crystal, space group, system, measured, functional, remark, result
Al2Au2Th, #129, -1.5% (110) biaxial strain, -, PET-OMat-S (machine-learned potential), -, "energy relative to the unstrained cell 4.892 meV/atom; mean in-plane stress, positive in tension -2.591 GPa"
alpha-Ge3N4, -, -2.4% (0001) biaxial strain, Ge3N4 (phase not stated): static permittivity = 6.5 (film), PBEsol, -, static dielectric constant 10.1
TiSSe, -, isolated sheet, -, PBEsol, doubtful, ionization energy 6.14 eV
Ti3HfC2N2, #25, -, -, GFN1-xTB (tight binding), -, shear modulus (Hill average) 120.3 GPa; Young's modulus (Hill average) 305.3 GPa; Poisson's ratio (Hill average) 0.269; longitudinal speed of sound in a polycrystal 6.969 km/s; transverse speed of sound in a polycrystal 3.921 km/s; elastic Debye temperature 604.4 K
InAg2, #194, -, -, PBE, doubtful: it includes the strain energy of another functional's geometry, formation energy 0.02 eV per atom
HfTi3O8, Cmmm, "+1% biaxial strain in the (001) plane, other dimensions held", -, GFN1-xTB (tight binding), -, "energy relative to the unstrained cell 1.719 meV/atom; mean in-plane stress, positive in tension 2.815 GPa"
CoKO2, #67, -2% (110) biaxial strain, -, PET-OMat-S (machine-learned potential), -, "energy relative to the unstrained cell 5.602 meV/atom; mean in-plane stress, positive in tension -3.174 GPa"
ZnCdMgO3, #8, -, -, LDA, -, volume 12.9 Å³ per atom
AcN, #186, -, -, LDA, -, density of states within about 0.2 eV of the Fermi level 0.076 states/eV per atom
TiZrBa2O6, #225, -0.5% axial strain in the [111] direction, -, rigid-ion Morse (force field), -, volume 13.7 Å³ per atom
B2 ErZn, Pm-3m, -1% uniaxial strain along [110], -, PBE, -, magnetic moment 1.19 μB per atom
Al12CuAgIr2, #156, pressurized to 20 GPa, -, PBEsol, -, volume 13.8 Å³ per atom